Formula  Symmetry  Case  Method  sub-direct-gap refractive index n(1550 nm)  Refractive-index anisotropy Δn at 1550 nm (when below the direct energy gap)
Au2NaK3As2  P2_1/m, no. 11  gap: HSE06, wavelength: 1550, thickness: 500  r²SCAN+rVV10 with independent particles and HSE06's gap, at 1550 nm  2.91  0.869
ZnLiAs  P6_3mc, no. 186  gap: HSE06, wavelength: 1550, thickness: 500  r²SCAN with independent particles and HSE06's gap, at 1550 nm  3.38  0.145